Calculated properties

At the r²SCAN level, K₂PaTeO₆ (space group P4mm) shows an electronic density of states at the Fermi level N(EF) of 0.14 per eV per atom.
At the r²SCAN level, MnFeCo₆ (space group Amm2) shows an electronic density of states at the Fermi level N(EF) of 0.70 per eV per atom.
At the r²SCAN level, Y₆PtAs₂Se₃ (space group C2/m) shows an electronic density of states at the Fermi level N(EF) of 0.48 per eV per atom.
According to r²SCAN, Ca₂LaNi₃Pt₆ (space group R3̄m) has an electronic density of states at the Fermi level N(EF) of 0.57 per eV per atom.
According to r²SCAN, Pd₅Au₄Al₄ (space group I4/m) has an electronic density of states at the Fermi level N(EF) of 0.27 per eV per atom.
According to r²SCAN, ZrTi₂AgC (space group P4/mmm) has an electronic density of states at the Fermi level N(EF) of 0.53 per eV per atom.
At the r2SCAN+rVV10 level, PdIrBr₆ (space group C2/m) shows an electronic density of states at the Fermi level N(EF) of 0.58 per eV per atom.
According to r2SCAN+rVV10, La6Pt2AsSe3 (space group C2/m) has an electronic density of states at the Fermi level N(EF) of 0.70 per eV per atom.
According to r2SCAN+rVV10, Ra₃In₂Bi₄ (space group C2/m) has an electronic density of states at the Fermi level N(EF) of 0.14 per eV per atom.
According to r²SCAN, La₈CuGe₅ (space group I4̄) has an electronic density of states at the Fermi level N(EF) of 0.68 per eV per atom.
According to r2SCAN+rVV10, BaPd₃Bi (space group Imma) has an electronic density of states at the Fermi level N(EF) of 0.50 per eV per atom.
According to r²SCAN, ScTi2AlC (space group P4/mmm) has an electronic density of states at the Fermi level N(EF) of 0.55 per eV per atom.
According to r²SCAN, Rh3SiB (space group P21/m) has an electronic density of states at the Fermi level N(EF) of 0.51 per eV per atom.
At the r2SCAN+rVV10 level, CsRhUS₃ (space group Cmcm) shows an electronic density of states at the Fermi level N(EF) of 0.37 per eV per atom.
According to r²SCAN, W₂Rh₃Pt₃ (space group Pm) has an electronic density of states at the Fermi level N(EF) of 0.98 per eV per atom.
According to r²SCAN, NiAsS (space group Pmn21) has an electronic density of states at the Fermi level N(EF) of 0.46 per eV per atom.
According to r2SCAN+rVV10, Sb₂Se (space group C2/m) has an electronic density of states at the Fermi level N(EF) of 0.32 per eV per atom.
According to r²SCAN, L21 NdAu₂In has an electronic density of states at the Fermi level N(EF) of 0.37 per eV per atom.
According to r²SCAN, YNi12B6 (space group R-3m) has an electronic density of states at the Fermi level N(EF) of 0.47 per eV per atom.
At the r²SCAN level, La₂IrAl₈ (space group P4/mmm) shows an electronic density of states at the Fermi level N(EF) of 0.30 per eV per atom.
At the r²SCAN level, Ti₅Ru₄Zn (space group P4/mmm) shows an electronic density of states at the Fermi level N(EF) of 0.21 per eV per atom.
At the r²SCAN level, Gd2ZnGa3 (space group Cm) shows an electronic density of states at the Fermi level N(EF) of 0.23 per eV per atom.
At the r²SCAN level, RhPt₂ (space group Immm) shows an electronic density of states at the Fermi level N(EF) of 1.10 per eV per atom.
According to r²SCAN, Sc₅Mn (space group C2/m) has an electronic density of states at the Fermi level N(EF) of 0.82 per eV per atom.